First-principles data

formula & symmetry & system & theory & remark & result \\
\hline
GeO$_4$Si & Cmmm & -0.5% biaxial strain in the (100) plane & rigid-ion Morse (force field) & - & strain energy per atom 0.804 meV atom⁻¹; average in-plane stress (σ$_{xx}$ + σ$_{yy}$)/2 (tensile > 0) -2.916 GPa \\
CdO$_6$Sn$_2$Zn & R3 & -1.5% uniaxial strain along [11-20] & LDA & - & strain energy per atom 1.617 meV atom⁻¹; stress along the uniaxial loading direction (positive for tension) -2.861 GPa \\
CdMg$_2$O$_6$Zn$_3$ & Cm & +0.5% biaxial strain in the (001) plane & MACE-MPA-0 (machine-learned potential) & - & strain energy per atom 0.209 meV atom⁻¹; average in-plane stress (σ$_{xx}$ + σ$_{yy}$)/2 (tensile > 0) 0.511 GPa \\
GeS & - & isolated sheet, +1.2% uniaxial strain in its plane, at right angles to a shortest lattice vector & PBEsol & - & strain energy per atom 0.170 meV atom⁻¹; in-plane uniaxial stress (+ tensile, − compressive) 0.134 N/m \\
orthorhombic PtSi & Pnma & +1.5% uniaxial strain along [100] & MACE-MPA-0 (machine-learned potential) & - & strain energy per atom 1.913 meV atom⁻¹; stress along the uniaxial loading direction (positive for tension) 2.618 GPa \\
HfMoO$_5$ & Pm & -4.5% uniaxial strain along [100], other dimensions held & PBE & doubtful & strain energy per atom 20.98 meV atom⁻¹ \\
zincblende BP & F$\bar{4}$3m & -1% uniaxial strain along [111] & PBEsol & - & strain energy per atom 1.521 meV atom⁻¹; stress along the uniaxial loading direction (positive for tension) -4.195 GPa \\
AlGaN$_2$ & P3m1 & -1% biaxial strain in the (0001) plane & PET-OMAD-S (machine-learned potential) & - & strain energy per atom 2.969 meV atom⁻¹; average in-plane stress (σ$_{xx}$ + σ$_{yy}$)/2 (tensile > 0) -4.402 GPa \\
FeMn$_2$Te$_3$ & R32 & -1.5% biaxial strain in the (0001) plane & PET-OMat-S (machine-learned potential) & - & strain energy per atom 1.848 meV atom⁻¹; average in-plane stress (σ$_{xx}$ + σ$_{yy}$)/2 (tensile > 0) -0.542 GPa \\
2H-Se$_2$W & - & -3.6% biaxial strain in the (0001) plane & PBE+D3(BJ) & - & strain energy per atom 40.70 meV atom⁻¹; average in-plane stress (σ$_{xx}$ + σ$_{yy}$)/2 (tensile > 0) -9.737 GPa \\
SbFeNi2O6 & R3 & +2% biaxial strain in the (0001) plane & PET-OMat-S (machine-learned potential) & - & strain energy per atom 8.857 meV atom⁻¹; average in-plane stress (σ$_{xx}$ + σ$_{yy}$)/2 (tensile > 0) 6.387 GPa \\
Ca$_4$O$_5$Zn & I4/mmm & +0.8% uniaxial strain along [001] & PBE & - & strain energy per atom 0.392 meV atom⁻¹; stress along the uniaxial loading direction (positive for tension) 1.316 GPa \\
HfSSe & P3m1 & +3% biaxial strain in the (0001) plane, other dimensions held & rev-vdW-DF2 & - & strain energy per atom 19.47 meV atom⁻¹; average in-plane stress (σ$_{xx}$ + σ$_{yy}$)/2 (tensile > 0) 4.144 GPa \\
As$_2$S$_2$Se & - & isolated sheet, +2% biaxial strain in its plane & PET-OMat-S (machine-learned potential) & - & strain energy per atom 2.499 meV atom⁻¹; mean normal membrane stress (tension positive) 0.362 N/m \\
Al5CuMoW & P4/mmm, tetragonal & +1.6% equibiaxial strain in (001), other strain components zero & PW91 & - & strain energy per atom 8.710 meV atom⁻¹; average in-plane stress (σ$_{xx}$ + σ$_{yy}$)/2 (tensile > 0) 5.690 GPa \\
CSi & Pmm2 & -1.2% biaxial strain in the (010) plane & r²SCAN & doubtful & strain energy per atom 3.967 meV atom⁻¹ \\
AuCr$_2$GaO$_4$ & C2/m & +2% biaxial strain in the (001) plane, other dimensions held & SevenNet-0 (machine-learned potential) & not the ground state & strain energy per atom 8.493 meV atom⁻¹; average in-plane stress (σ$_{xx}$ + σ$_{yy}$)/2 (tensile > 0) 5.340 GPa \\
wurtzite GaN & P6$_3$mc & +1% biaxial strain in the (0001) plane & rSCAN & - & strain energy per atom 3.089 meV atom⁻¹; average in-plane stress (σ$_{xx}$ + σ$_{yy}$)/2 (tensile > 0) 4.507 GPa \\
F$_2$HNa & R$\bar{3}$m & -3.6% uniaxial strain along [0001] & optB86b-vdW & - & strain energy per atom 3.738 meV atom⁻¹; stress along the uniaxial loading direction (positive for tension) -2.630 GPa \\
Cd$_5$SSe$_5$Zn & Pm & +2.4% uniaxial strain along [010] & Stillinger-Weber (force field) & - & strain energy per atom 3.923 meV atom⁻¹; stress along the uniaxial loading direction (positive for tension) 1.988 GPa \\
Se$_4$VW & - & isolated sheet, +2% biaxial strain in its plane & MACE-MPA-0 (machine-learned potential) & - & strain energy per atom 7.909 meV atom⁻¹; mean normal membrane stress (tension positive) 1.836 N/m \\
SeSn$_2$Te & Amm2 & +1.5% biaxial strain in the (001) plane & LDA & - & strain energy per atom 5.011 meV atom⁻¹; average in-plane stress (σ$_{xx}$ + σ$_{yy}$)/2 (tensile > 0) 1.873 GPa \\
rhombohedral Sb & R-3m & -2% biaxial strain in the (10-10) plane & PBE & - & strain energy per atom 4.469 meV atom⁻¹; average in-plane stress (σ$_{xx}$ + σ$_{yy}$)/2 (tensile > 0) -1.203 GPa \\
TaNb3C4 & Pmmm & +3% uniaxial strain along [001] & MACE-MPA-0 (machine-learned potential) & - & strain energy per atom 13.00 meV atom⁻¹; stress along the uniaxial loading direction (positive for tension) 12.01 GPa \\